At the PBE+D3 level, double perovskite Cs2CuBiCl6 (at 8 GPa) shows a m_e* of 0.38 m0.